Simulation summary

SrPbZr2O6 (I-42m) (+3% biaxial strain in the (001) plane) was studied in mBJ (remark: doubtful), where its mean electron effective mass equals 0.77 m_e.

Within r²SCAN, 1T-hafnium disulfide (P-3m1) (+1.5% biaxial strain in the (0001) plane) is found to have a mean electron effective mass of 0.67 m_e.

ordered AlP₀.₈₇₅As₀.₁₂₅ (Cm) (on the lattice of Ga8P7As) was studied in PBE+D3 (remark: doubtful), where its mean electron effective mass equals 0.22 m_e.

Within GGA-PBE, ordered Zr₀.₅Ti₀.₅Ge₂O₆ (C2) (+3.6% shear strain between [001] and [010]) (remark: doubtful) is found to have a mean electron effective mass of 1.72 m_e.

Within GGA-PBEsol, ordered Hf₀.₅Ti₀.₅S₂ (P-4m2) (remark: doubtful: the gap is so narrow that the bands may be inverted) is found to have a mean electron effective mass of 0.09 m_e.

Sc₂InAl₃Mg₃O₁₂ (Cm) was studied in r²SCAN, where its mean electron effective mass equals 0.43 m_e.

Within AM05, Al₅NP₃As (Imm2) is found to have a mean electron effective mass of 0.27 m_e.

ordered Hg₀.₃₇₅Zn₀.₆₂₅S (Pm) was studied in DFT-LDA, where its mean electron effective mass equals 0.11 m_e.

Within GGA-PBE, Sr₂ScTaO₆ (P4/mmm) (remark: doubtful) is found to have a mean electron effective mass of 0.45 m_e.

Within r²SCAN, ordered Sn₀.₅Si₀.₅O₂ (P-3m1) is found to have a mean electron effective mass of 0.50 m_e.

Within GGA-PBE, cubic perovskite lanthanum aluminate (-3% uniaxial strain along [110]) is found to have a mean electron effective mass of 0.54 m_e.

ordered Ge₀.₃Si₀.₇ (Imm2) (+3% biaxial strain in the (001) plane) was studied in GFN1-xTB (tight binding) (remark: doubtful: the gap is so narrow that the bands may be inverted), where its mean electron effective mass equals 0.38 m_e.